r2SCAN+D4 run on SrCaSF2 [P4/mmm], 2 + 2 superlattice finished: computed electronic band gap = 3.5 eV